Simulation summary

Al(CH3)3_ads + MoF6_ads → Al(CH3)3F_ads + MoF5_ads over Mo(110) was studied in RPBE//rev-vdW-DF2 (remark: an adsorbed state has a lower form, perhaps behind a barrier; only an estimate, as no saddle converged; the top lies below the separated reactants or products), where its activation barrier from the separately adsorbed reactants equals -0.01 eV. Within r²SCAN + Landauer transport, interstitial C at the asymmetric 52.2° grain boundary (3 -4 0)/(2 -11 10) (Σ75) in fcc Cu (site ranked 37 of 70 from the most stable by a learned potential, 1.04 solute atoms per nm²) (remark: this method missed its lab check on pure metals' clean boundaries; may depend on the cell's size; may not be converged) is found to have a specific resistance added to the clean boundary's of 0.082 fΩ m², a specific resistance of 0.278 fΩ m², a mean electron reflection probability of 24.5 % and a Landauer conductance per area of 0.8820 ×10¹⁵ S/m². Within PBE0-D3(BJ) on r²SCAN+rVV10 geometries, the reaction P-O + H2O → P-OH + H-O of one molecule with one P-O bond in phosphorus-doped oxide (PSG) with 1 P per 8 Si (Si32P4O74 cell) (for one 1.56 Å P–O bond chosen for a low-energy transition state, attacked P bonded to 4 O, leaving O bonded to 1 P and 1 Si with a bond angle of 153°) (remark: the glass is a bond-switching model) is found to have a calculated gap of the cell at Γ (before the molecule comes) of 7.85 eV, a calculated gap of the cell at Γ (with the molecule beside it, before it reacts) of 7.66 eV and a calculated gap of the cell at Γ (in the product) of 7.76 eV. Within scalar-relativistic r²SCAN, a pair of neutral As and Sb atoms in vacuum (lowest-energy electronic state found) is found to have a highest occupied orbital energy (1.3 Å apart) of -4.44 eV, a highest occupied orbital energy (1.4 Å apart) of -4.84 eV, a highest occupied orbital energy (1.5 Å apart) of -5.22 eV, a highest occupied orbital energy (1.6 Å apart) of -5.56 eV, a highest occupied orbital energy (1.8 Å apart) of -6.10 eV and a highest occupied orbital energy (2 Å apart) of -6.45 eV. the gas-phase ion-pair formation e⁻ + AsH2(OiPr) → AsH(OiPr)⁺ + H⁻ + e⁻ was studied in CCSD(T)//ωB97X-D3(BJ) (remark: not checked against measurements), where its thermochemical threshold energy at 0 K equals 9.87 eV. F/h-BN (one atom on a pristine free-standing monolayer) was studied in transition-state theory on r²SCAN+rVV10 (remark: not checked against measurements; bonds of the sheet break open; the atom probably desorbs more easily than it passes; rough, by a factor of ten or more; no tunnelling), where its log10 of the rate of crossing the barrier through the sheet in s⁻¹ (from where it lands, 25 °C) equals -77.8, its log10 of the prefactor for crossing the barrier through the sheet in s⁻¹ (from where it lands, 25 °C) equals 12.1, its log10 of the rate of crossing the barrier through the sheet in s⁻¹ (from where it lands, 400 °C) equals -27.5 and its log10 of the prefactor for crossing the barrier through the sheet in s⁻¹ (from where it lands, 400 °C) equals 12.3. Within ωB97M-V/C-PCM//B3LYP-D4, the reaction of Ta(O)(OH)2(NHTa(O)(OH)2) with H2O in water to yield Ta(O)(OH)2(NH2) and Ta(O)(OH)3 (non-ionized species at 1 mol·L⁻¹ in pure water, solvent not modeled explicitly) (remark: checked against only a few measurements) is found to have a Gibbs energy of reaction at 25 °C of -30.7 kJ/mol. The reaction SiMe3(NMe2) → SiMe3* + NMe2* (dissociative adsorption) on bare Ge(100), with buckled dimers (p(2×2)) (slab model with a 1.28 nm² lateral cell) was studied in r²SCAN+rVV10, where its zero-point correction to the activation barrier (from the adsorbed state) equals -0.02 eV, its zero-point correction to the transition-state energy (relative to the separated reactants) equals -0.02 eV, its zero-point correction to the adsorption energy before reaction equals 0.01 eV and its zero-point correction to the reaction energy (from the separated reactants to the product) equals 0.00 eV. gaseous BFBr2 (name: dibromofluoroborane) was studied in CCSD(T)//ωB97X-D3(BJ) (remark: not checked against measurements), where its adiabatic electron affinity equals 0.50 eV and its anion vertical detachment energy equals 1.92 eV. An interstitial F atom in cubic cerium(IV) oxide was studied in DD-RSH-CAM (remark: a lower state may be missing; the guest may have taken a host atom's site; this method missed its lab check), where its highest stable charge equals 3 e. The etch step *CoCl + *Cl → CoCl2(g) (the Co is an adatom, and takes Cl from the terrace) on Co(0001) with 7.1×10¹⁴ Cl/cm² on its terrace (periodic surface cell, 0.84 nm² in area) was studied in r²SCAN+rVV10, where its zero-point correction to the activation barrier equals -0.01 eV. Within LDA, the α-PbO2 phase of TiO2 with 2 bismuth in place of titanium and 1 oxygen vacancy per 8 formula units (lowest in energy of the arrangements tried, cell shape and volume relaxed) (remark: the same calculation in r2SCAN+rVV10 missed its lab check; the α-PbO2-type cell is probably only metastable; the α-PbO2-type cell is partly reconstructed; these methods wrongly put other TiO2 phases below rutile; the α-PbO2-type cell's phonons weren't tested) is found to have an energy relative to the rutile phase of -126.1 meV per formula unit. the intrinsic stacking fault on (111) in a random zinc-blende Ga0.25In0.75As alloy (without segregation) was studied in PBEsol on r²SCAN geometries (remark: the same calculation in r2SCAN missed its lab check), where its fault energy equals 32.8 mJ/m². Substitutional Sn on the B site in hexagonal boron nitride (chemical potentials referenced to the elemental phases) was studied in r²SCAN+rVV10 with HSE06 band edges (remark: not converged with the cell's size; not checked against measurements), where its formation energy with Fermi level in mid gap equals 7.52 eV and its most stable charge with Fermi level in mid gap equals -1 e. An O atom (bonded to 3 In and 1 Zn at 1.91 to 2.20 Å) in amorphous In-Zn-O with In:Zn = 1:1 (melt-quench model no. 3, without defects) was studied in r²SCAN with semicore states (remark: such values missed their lab check; a learned potential made the glass), where its quadrupole coupling C_Q of ¹⁷O equals -1.44 MHz. Within PBEsol, Ru_i migration in bixbyite indium sesquioxide (path: the lowest for long-range travel, charge +2) (remark: a change of spin could lower the barrier; the supercell may bias an open shell's anisotropy; not checked against measurements) is found to have a lowest principal value of the saddle's elastic dipole less the ground state's orientation average (positive if it expands the crystal) of 2.2 eV, a middle principal value of the saddle's elastic dipole less the ground state's orientation average (positive if it expands the crystal) of 12.2 eV and a highest principal value of the saddle's elastic dipole less the ground state's orientation average (positive if it expands the crystal) of 13.5 eV. A Zn atom (bonded to 4 O; 3.54 Å from the defect) at an O vacancy holding two H (charge 0; as two H on metals; the missing O was bonded to 2 In, 1 Ga and 1 Zn; nearest metals Ga at 1.7 Å, Zn at 2.1 Å, In at 2.5 Å, In at 2.8 Å and Ga at 2.9 Å) in a-InGaZnO4 at a low density of 5.53 g/cm³ was studied in r2SCAN (remark: not checked against measurements; a learned potential made the glass; with the core hole its sign may differ), where its initial-state Zn 1s binding-energy shift (relative to its element's mean in the defect-free film) equals 0.51 eV and its initial-state Zn 1s binding-energy shift (relative to the same atom without the defect) equals -0.17 eV. Within transition-state theory on rev-vdW-DF2//r²SCAN+rVV10, the reaction Hf(NMe2)4 → HfC8H24N4(H2)* (in which the surface's O-H bond parts, with what it took from the surface in brackets; Hf(NMe2)4 = tetrakis(dimethylamido)hafnium) at a full inhibitor layer of (dimethylamino)trimethylsilane (bound by SiMe3(NMe2) + H* → SiC3H9* + C2H7N; 2.7 per nm²), less one molecule per cell, on amorphous WO3 with 4.1 OH per nm² (a model of tungsten's native oxide) (1.46 nm² cell, gas at 10 Pa) (remark: not checked against measurements; an unconfirmed saddle; one patch of a glass that a learned potential made; with estimated vibrations) is found to have a Arrhenius activation energy of the reaction from the adsorbed state (250 °C) of 1.40 eV, a log10 of the rate constant of the reaction from the adsorbed state in s⁻¹ (250 °C) of -3.9, a log10 of the reverse rate constant in s⁻¹ (250 °C) of 4.7 and a log10 of the forward rate per site in s⁻¹, ignoring the reverse reaction (250 °C) of -13.8. the SiCl2(NH2)⁺ + NH2 dissociation channel of isolated SiCl2(NH2)2⁺ was studied in ωB97M-V//ωB97X-D3(BJ) (remark: not checked against measurements), where its dissociation energy at 0 K equals 2.25 eV. antipolar orthorhombic (Pbca) Hf0.5Zr0.5O2 doped with 6.25 cat.% Ge (coherent with the (111) plane of the polar phase at 0% biaxial strain, in its own most stable orientation, one SQS supercell (Hf15Zr15Ge2O64)) was studied in PBEsol (remark: not checked against measurements), where its shortest edge of the pseudocubic cell equals 5.003 Å, its middle edge of the pseudocubic cell equals 5.055 Å and its longest edge of the pseudocubic cell equals 5.232 Å. Substitutional B on the Mo site in 3R-molybdenum(IV) sulfide was studied in r²SCAN+rVV10 with HSE06 band edges (remark: this method missed its lab check on levels), where its zero phonon line (electron capture at charge 0) equals 1.04 eV, its relaxation energy (electron capture at charge 0) equals 0.04 eV and its emission width at 300 K (electron capture at charge 0) equals 0.11 eV. electron-impact ion-pair formation from gas-phase TiOI2 giving TiI2⁺ and O⁻ was studied in CCSD(T)//ωB97X-D3(BJ) (remark: not checked against measurements; some of this molecule's thresholds have a large triples correction), where its thermochemical threshold energy at 0 K equals 13.19 eV. gaseous RuEt(CO) (name: carbonyl(ethyl)ruthenium) was studied in ωB97M-V//ωB97X-D3(BJ) (remark: not checked against measurements; unsure, as CCSD(T) disagrees; a ground state's spin is unsure), where its adiabatic electron affinity equals 0.69 eV and its anion vertical detachment energy equals 0.75 eV. Within r²SCAN+rVV10, a stack of α-In2Se3-type Ga2Se3 (fourfold side down), α-In2Se3-type Ga2Se3 (fourfold side up) and α-In2Se3-type Ga2Se3 (fourfold side down) (bottom to top) in AbBcA BcAaB AbBcA stacking (sites lettered from the bottom, anions in capitals) (remark: not checked against measurements) is found to have a share of the conduction band minimum on layer 2 from the bottom of 45 % and a share of the conduction band minimum on layer 3 from the bottom of 37 %.